Calculated properties

Formula, Space group, Case, Theory, Remark, Result, experiment
SrHfNb2O8, "Cm, #8", -, GGA-PBE, -, calculated electronic band gap 2.89 eV, -
θ-Al2O3, C2/m, -, GGA-PBE, -, calculated electronic band gap 4.46 eV, band gap 7.4 eV (θ)
SnSiO4, "Cc, #9", -, SevenNet-l3i5 (machine-learned potential), -, E_form -2.02 eV per atom, -
Ta2NbC3, "C2/m, #12", -, PET-MAD-S 1.6 (machine-learned potential), -, average volume per atom 11.2 A^3/atom, -
Co, -, "(111) film, about 8 Å thick, with Ru for the outermost Co", GGA-PBE, -, average distance from each atom to its closest neighbor 2.495 Å; out-of-plane distance between the outermost atoms 6.266 Å; dNN between a substituted site and the rest of the film 2.555 Å, -
CdHgSeTe (11-20) surface, "R3m, #160", 4.5 Å thin film, PBE+D3, -, VBM depth below vacuum 5.24 eV, -
TaNbW2Mo2 (010) surface, "Amm2, #38", 9.0 Å thin film, SevenNet-0 (machine-learned potential), -, surface energy 2.48 J/m^2, -
3R-WS2, -, "sheet, 5-layer slab", r2SCAN+D3(BJ)-ATM, -, cleaving energy 0.33 J/m^2, -
matlockite PbFCl (100) surface, -, 10.2 Å thin film, LDA, -, VBM depth below vacuum 6.59 eV, -
YNbO4, P2/c, "(001) surface, 10.5 Å film", RPBE, doubtful: it includes the strain energy of another functional's geometry, surface energy 0.56 J/m^2, -
LaFe4P12, "Im-3, #204", "As(P) center, 1/24 substitution", LDA, doubtful: it includes the strain energy of another functional's geometry, substitution energy E_sub 0.60 eV, -
HfVSe4, "P2/m, #10", "sheet, 2-layer slab", LDA, -, N(E) within ~0.2 eV of EF 0.567 states/eV per atom; electron spin polarization in an energy window around EF 53.86 %; largest on-site spin moment 0.908 Bohr magnetons, -